Calculated properties

crystal; system; method; remark; result
oxygen vacancy (V_O) close to the interface between amorphous Al2O3 and amorphous SiO2; interface 2, depth 2.1 Å into a-Al2O3, 3 aluminum neighbors; DFT-r2SCAN; "one site in one model; a metastable level in HSE06; includes a wider rearrangement of the stack; the same calculation in HSE06 missed its lab check"; transition level above valence band of amorphous Al2O3 (+1/0) 1.73 eV
an O vacancy near the interface of amorphous Al2O3 on amorphous In3GaZn2O8; 1.1 Å into the amorphous In3GaZn2O8 from interface 1, at a site bonded to 1 Ga + 1 In + 1 Zn; DFT-HSE06; "one site in one model; one charge is only metastable; the glass itself may hold the carrier; includes a wider rearrangement of the stack; not converged with the cell's size; a lower structure may be missing; this method missed its lab check"; "transition level above valence band of amorphous Al2O3 (+2/0) 2.83 eV; transition level below conduction band of amorphous Al2O3 (+2/0) 2.60 eV"